First-principles data

[DFT-r2SCAN] KVO3·H2O (Pnma): magnetic moment = 0.00 μB/atom